AlAs6GaIn4 (No. 8) was studied in LDA (remark: doubtful: it includes the strain energy of another functional's geometry), where its In2GaAs3–In2AlAs3 mixing energy (Imm2 endmembers as reference) equals 0.544 meV atom⁻¹.
ordered Cd0.75Zn0.25Te (No. 215) was studied in GGA-PBEsol, where its volume per atom equals 33 A^3/atom.
Within MEAM (force field), a (111)-oriented L12 FePt3 surface (No. 221) (6.7 Å film) (remark: not the ground state) is found to have a surface energy γ of 2.1 J/m^2.
Within GGA-PBEsol, a neutral Li interstitial in ordered LiCl0.5Br0.5 (No. 156) (36-atom cell) is found to have a largest displacement magnitude among host-lattice atoms of 0.295 angstrom.